Simulation summary

| formula | case | method | remark | result |
|---|---|---|---|---|
| bare MgO (100) substrate | C atom (bonded to 3 H and C; one of 3 alike) of intact adsorbed GaEt3, adsorbed at a surface density of 0.71 × 10¹⁴ per cm² | r2SCAN on r2SCAN+rVV10 geometries | - | initial-state Bader charge of C (no core hole) 0.03 e; Bader charge on C in the core-hole state, including the charge of the hole -1.07 e; adsorbate's uptake of Bader electrons in response to core ionisation (overstates the charge transfer) 0.11; full span of initial-state C 1s XPS shifts within the set of like atoms (highest − lowest) 0.16 eV |
| low-density SiO2 glass | one NO molecule, at the minimum-energy site of one simulation cell, centre 3.11 Å from the closest atom of the guest-free glass, closest contact N···O = 2.94 Å | r2SCAN on r2SCAN+rVV10 geometries | not checked against measurements; the glass is a bond-switching model; the search can miss sites where the gas takes an electron or reacts | ΔE_sol (free gas → dissolved state, negative if exothermic) -0.13 eV |
| bare (001)-oriented monoclinic ZrO2 surface | ordered monolayer of the carboxylic acid C5H10O2 (R-COOH → RCOO* + H*, R = butyl, H* on a surface anion), 3.73 molecules/nm², 1 per cell | BEEF-vdW on rev-vdW-DF2 geometries | this kind of calculation missed its lab check; such changes were mostly too negative; the surface may rebuild to a lower form; includes a rearrangement of the surface | change in work function after coating, taken as the vacuum-level step with band bending neglected -1.45 eV |
| clean α-Al2O3(0001) slab | surface Al atom (bonded to 3 O, and to F of the adsorbate; 0.3 Å above the adsorbate-free surface's top heavy atom; one of 3 alike) beside the adsorbed product of the step WF5* → WF4* + F* (earlier: WF6 dissociates at its bond to F), adsorbed at a surface density of 0.73 × 10¹⁴ per cm² | HSE06 ΔSCF on r2SCAN+rVV10 geometries | its lab check passed, but had no case like this; its calibration, in a metal, may not carry over; the product may have lower forms | binding energy Eb of the aluminum 2p3/2 level with respect to the vacuum level of the surface without adsorbates (calibrated to one measured line) 79.40 eV |
| Si0.5Ge0.5(100) with Si–OH and Ge–H on every dimer, alternating between the two sides of the row | etch step (*Ge)2(*GeH)Si(OH) + HF(g) + HF(g) → (*Ge)2(*GeH)SiF + HF(g) + H2O(g) (HF replacing OH, with a second HF as the proton's relay), reacting Si: initial d(Si-O) = 1.66 Å, d(Si-Ge) = 2.39, 2.39, 2.46 Å, 1.66 Å bond broken, 1.22 nm² supercell | rev-vdW-DF2//r2SCAN+rVV10 | not checked against measurements; one random arrangement of the alloy | coadsorption energy E_coads of both reactant molecules (negative = bound) -1.35 eV |
| titanium impurity diffusion along the Σ7 [-111](321) STGB of FCC aluminum | - | r2SCAN | this method missed its lab check; metastable, as the host can rebuild around the defect | Q = E_f + Em along [-111] (E_f = 0 if no defect must form) 1.55 eV; Q = E_f + Em along [1-45] (E_f = 0 if no defect must form) 1.55 eV; minimum activation energy over directions, referenced to bulk diffusion -0.77 eV; difference between grain-boundary and bulk activation energies plus segregation energy (lowest-barrier direction) -0.81 eV |
| hexagonal GaN | substitutional manganese impurity at the gallium site neighboring the gallium vacancy (Mn_{Ga}–V_{Ga}), ground-state configuration in each charge state | HSE06 | the spin is unsure; not checked against measurements | E_f(strained) − E_f(unstrained) for q = +1 at EF = E_VBM, hydrostatic ΔV/V0 = -1.5% 18 meV; E_f(strained) − E_f(unstrained) for q = +1 at EF = E_VBM, hydrostatic ΔV/V0 = +1.5% -35 meV; ΔE_form (-2% biaxial strain, (001) plane, q = +1, EF at VBM) 73 meV; ΔE_form (+2% biaxial strain, (001) plane, q = +1, EF at VBM) -78 meV; strain-induced shift in formation energy for the lowest-energy defect orientation, uniaxial stress along [100], -1% strain, q = +1, EF = E_VBM 30 meV; strain-induced shift in formation energy for the lowest-energy defect orientation, uniaxial stress along [100], +1% strain, q = +1, EF = E_VBM -14 meV |
| amorphous ternary oxide containing indium and gallium in a mole ratio of 1 to 5 | O atom (bonded to 3 Ga; 3.21 Å from the defect) at an O vacancy (charge 0; the missing O was bonded to 3 Ga; nearest metals Ga at 1.4 Å, Ga at 1.8 Å, Ga at 2.2 Å, Ga at 3.4 Å and Ga at 3.4 Å) | LAK on r2SCAN geometries | such values missed their lab check; a learned potential made the glass | ¹⁷O quadrupole coupling constant (C_Q) 4.95 MHz |
| clean (-111)-oriented monoclinic HfO2 surface | surface Hf atom (bonded to 6 O, and to O of the adsorbate; 1.1 Å below the adsorbate-free surface's top heavy atom; one of 3 alike) beside intact adsorbed W(CO)6, adsorbed at a surface density of 0.76 × 10¹⁴ per cm² | HSE06 ΔSCF on r2SCAN+rVV10 geometries | its lab check passed, but had no case like this; less sure for a transition metal in a compound | ΔBE(Hf 4f7/2) vs. the substrate peak 0.21 eV |
| amorphous ternary oxide containing indium and zinc in a mole ratio of 2 to 1 | O atom (bonded to 4 In; to 4 In and 1 Zn without the defect; 3.73 Å from the defect) at interstitial H (charge +1; as a hydroxyl; nearest metals In at 2.6 Å, In at 2.7 Å, In at 2.8 Å, In at 2.9 Å and In at 3.0 Å) | r2SCAN | such values missed their lab check; a learned potential made the glass | ¹⁷O quadrupole coupling constant (C_Q) 1.50 MHz; ηQ 0.53 |
| surface of amorphous InGaZnO4, initially bare, with 7.7 HCl per nm² added | recoil ejection of GaCl from the surface, kick along the outward normal to the group GaCl as a whole with ligands that it shared with its neighbours, which has 3 Ga-O, 1 Ga-Cl and 1 Cl-Zn bonds to the surface and whose Ga lies 4.11 Å below the highest atom, 1.16 nm² cell at 0 K, one trajectory after a recoil of 12.54 eV, the departing fragment being the kicked atoms with any ligands that hung on them, less any that have broken away | r2SCAN molecular dynamics | may be off, as the trajectory didn't conserve energy well; a learned potential made the glass | m_sph of the departing fragment at t = 11.8 fs 0.00 Bohr magnetons; m_sph of the departing fragment at t = 23.8 fs 0.00 Bohr magnetons; m_sph of the departing fragment at t = 37.3 fs 0.00 Bohr magnetons; m_sph of the departing fragment at t = 50.8 fs 0.00 Bohr magnetons; m_sph of the departing fragment at t = 68.8 fs 0.00 Bohr magnetons; m_sph of the departing fragment at t = 87.68 fs 0.00 Bohr magnetons |
| c-In2O3 | nickel in an interstitial position (Ni_{i}), q = +4, without phonon-carrier scattering | PBEsol (partly with r2SCAN force constants) + T-matrix and Boltzmann transport | the same calculation in r2SCAN missed its lab check on dopants that give free carriers; the defect's scattering is probably a little low; rough, as it's largely extrapolated to long waves | 300 K lattice thermal conductivity at a defect density of 1E21 cm-3 3.31 W m⁻¹ K⁻¹ |